compound	symmetry	method	result
trigonal Mn2NiF6	No. 162	r2SCAN+U	formation energy -2.69 eV per atom
orthorhombic Rh2KPS	No. 62	r2SCAN+rVV10	density 5.25 g/cm³; energy above competing phases 245 meV/atom; cohesive energy 4.57 eV/atom; states at Fermi level 0.53 per eV per atom